Mn diffusion along the (11-21)[1-100] symmetric tilt grain boundary in hcp Ru; RPBE (remark: the same calculation in r2SCAN missed its lab check); migration barrier of the Mn_Ru–V_Ru complex in the [11̄00] direction: 1.22 eV; migration barrier of the Mn_Ru–V_Ru complex in the [112̄6̄] direction: 1.22 eV